Simulation summary

With r²SCAN, we obtain for Li6MgO4 [P4_2/nmc, tetragonal] an electron effective mass m* of 0.67 m₀.
Calculations on HgGeWO6 [P312, trigonal] with r²SCAN yield a valence-band hole effective mass within the ab plane of 1.3 m₀ and an effective mass of holes in the c direction of 0.71 m₀.
Calculations on Sr4As2Se [Fd-3m, cubic] with r2SCAN+rVV10 yield a Vzz(Sr) of -3.46 ×10²¹ V/m², a η of the EFG at Sr of 0.00, an abs(CQ) for Sr of 25.5 MHz, a maximum strontium nuclear quadrupole resonance (NQR) frequency of 4.25 MHz, a Vzz(As) of -6.58 ×10²¹ V/m² and a η of the EFG at As of 0.00.
With r2SCAN+U, we obtain for LiMn2(PO4)3 [P-1, triclinic] a Vzz(Li) of -0.152 ×10²¹ V/m², a η of the EFG at Li of 0.54, an abs(CQ) for Li of 0.147 MHz and a maximum lithium nuclear quadrupole resonance (NQR) frequency of 0.077 MHz.
With r²SCAN, we obtain for the 119Sn Mössbauer parameters of ordered Ba1.5Ca0.5Sn [Ibam, orthorhombic] a Sn IS vs. CaSnO3 or SnO2 of 1.89 mm/s, a nuclear quadrupole splitting of Sn of -0.37 mm/s, a Vzz(Sn) of 4.44 ×10²¹ V/m² and a η of the EFG at Sn of 0.14.
With r²SCAN, we obtain for RaCdP2O7 [P-1, triclinic] an avg. Bader charge (Ra) of 1.74 e, an avg. Bader charge (Cd) of 1.44 e, an avg. Bader charge (P) of 3.86 e and an avg. Bader charge (O) of -1.56 e.
With r2SCAN+U, we obtain for PaUTi2O8 [P1, triclinic] a formation energy per atom of -3.56 eV atom⁻¹.
With r²SCAN, we obtain for PrAuSn [P6_3/mmc, hexagonal] a volume of 26.0 A^3/atom.
With r²SCAN, we obtain for Ca3Pt4Si4 [Immm, orthorhombic] a (ρλ)_max (worst transport axis) of 28.9 ×10⁻¹⁶ Ω m².
With HSE06, we obtain for KV5S8 [Cm, monoclinic] a calculated min. direct gap of 1.42 eV.
With r²SCAN, we obtain for Mg2Pt3Zn2 [C2/m, monoclinic] a Pt 5d electron count per atom (filled states) of 9.4, a Pt 5d-band center vs. EF (occupied states) of -3.24 eV, a Zn 3d electron count per atom (filled states) of 10 and a Zn 3d-band center vs. EF (occupied states) of -7.14 eV.
Calculations on Sr2Ag3 [Cmcm, orthorhombic] with r²SCAN yield an optical dielectric constant (real part, 633 nm) of -8.0 and a dielectric loss factor ε″ at 633 nm wavelength of 11.
Calculations on Mo2O5 (dimolybdenum pentoxide) [I-4, tetragonal] with r2SCAN+U yield a dNN(Mo–O) of 1.73 Å.
With r²SCAN, we obtain for V2Ni6Cu [P4_2/mnm, tetragonal] a mean interband ε″ (800–2500 nm) of 52.
With r2SCAN+rVV10, we obtain for Pu4C2Br5 [C2/m] a Vzz(C) of -1.77 ×10²¹ V/m² and a η of the EFG at C of 0.25.
With r²SCAN, we obtain for Cu7Zn3 [C2/m, monoclinic] a dNN(Cu–Zn) of 2.53 Å and a smallest copper–copper separation d_min of 2.55 Å.
With r²SCAN, we obtain for Am3O4Br [Cmcm] a magnetization M of 2.25 μ_B/atom.
With r²SCAN, we obtain for CaAgIn6 [P4/mmm, tetragonal] an abs. cross section per particle volume (small sphere in water, 400–700 nm) of 11 μm²/μm³ and an abs. cross section per particle volume (small sphere in water, 700–1350 nm) of 3.3 μm²/μm³.
Calculations on Rb2CeNpS6 [Fm-3m, cubic] with HSE06 yield a calculated min. direct gap of 0.80 eV.
Calculations on the 193Ir Mössbauer parameters of MgTi5Ir6 [Immm, orthorhombic] with r²SCAN yield a mean isomer shift δ with respect to metallic iridium of 1.18 mm/s.
With r2SCAN+rVV10, we obtain for ordered CsI0.75Br0.25 [Cmmm, orthorhombic] an electron effective mass m* of 0.37 m₀.
With r2SCAN+U shifted to the HSE06 gap, we obtain for NaMn6(P3O10)(P2O7)2 [P2_1/m, monoclinic] a lowest photon energy with direct absorption coefficient α_dir ≥ 1 μm⁻¹ of 6.18 eV, a calculated excess of the optical onset over the energy gap of 1.17 eV, a lowest photon energy with direct absorption coefficient α_dir ≥ 10 μm⁻¹ of 7.61 eV, a direct optical absorption coefficient α at λ = 589 nm of 0.00 per μm and an ideal solar cell efficiency for a 0.5 μm thick absorber with direct absorption only of 0.0 %.
With r²SCAN, we obtain for TiMo2C2 [C2/c, monoclinic] an unscreened intraband plasma energy of 3.75 eV, an unscreened plasma energy (minimum over polarisation directions) of 3.39 eV, an opaque-surface solar absorptance α_sol of 42 %, a daylight transmission at 10 nm thickness of 20 % and a mean interband ε″ (800–2500 nm) of 42.
With r²SCAN, we obtain for Fe5Ga2Al [I4/mmm, tetragonal] an abs. cross section per particle volume (small sphere in water, 400–700 nm) of 17 μm²/μm³ and an abs. cross section per particle volume (small sphere in water, 700–1350 nm) of 7.2 μm²/μm³.